## the gas-phase protolysis VCl4 + CH3OH → V(CH3O)Cl3 + HCl
transition-state theory with Eckart tunneling on PBE0-D3(BJ)//ωB97X-D3(BJ) results
remark: the same calculation in ωB97M-V missed its lab check on rates
log10 k$_{HPL}$ at 100 °C (k in cm³/molecule/s): -15.1
log10 k$_{HPL}$ at 200 °C (k in cm³/molecule/s): -14.8
log10 k$_{HPL}$ at 300 °C (k in cm³/molecule/s): -14.5
log10 k$_{HPL}$ at 400 °C (k in cm³/molecule/s): -14.3

## reaction of W(CH$_{3}$O)Cl$_{4}$ with CH$_{3}$OH to form W(CH$_{3}$O)$_{2}$Cl$_{3}$ and HCl in the gas phase
transition-state theory with Eckart tunneling on PW6B95-D3(BJ)//ωB97X-D3(BJ) results
remark: the same calculation in ωB97M-V missed its lab check on rates; overstated, as the saddle lies below the reactants; strong spin-orbit coupling is left out
log10 k$_{HPL}$ at 100 °C (k in cm³/molecule/s): -13.2
log10 k$_{HPL}$ at 200 °C (k in cm³/molecule/s): -13.6
log10 k$_{HPL}$ at 300 °C (k in cm³/molecule/s): -13.7
log10 k$_{HPL}$ at 400 °C (k in cm³/molecule/s): -13.8

## gas-phase protolysis Rh(CH2CHCHCH2)Cp + PH$_{3}$ → Rh(CH$_{2}$CHCHCH$_{2}$)(PH$_{2}$) + CpH
transition-state theory with Eckart tunneling on PBE0-D3(BJ)//ωB97X-D3(BJ) results
remark: the same calculation in ωB97M-V missed its lab check on rates
log10 k$_{HPL}$ at 100 °C (k in cm³/molecule/s): -30.3
log10 k$_{HPL}$ at 200 °C (k in cm³/molecule/s): -25.6
log10 k$_{HPL}$ at 300 °C (k in cm³/molecule/s): -23.1
log10 k$_{HPL}$ at 400 °C (k in cm³/molecule/s): -21.6

## gas-phase oxidative addition Ru(CH3)Cp(CO) + CH3OH → RuH(CH3O)(CH3)Cp(CO)
transition-state theory with Eckart tunneling on ωB97M-V//ωB97X-D3(BJ) results
remark: this method missed its lab check on rates; may be far slower at low pressure
log10 k$_{HPL}$ at 100 °C (k in cm³/molecule/s): -20.9
log10 k$_{HPL}$ at 200 °C (k in cm³/molecule/s): -19.8
log10 k$_{HPL}$ at 300 °C (k in cm³/molecule/s): -19.0
log10 k$_{HPL}$ at 400 °C (k in cm³/molecule/s): -18.4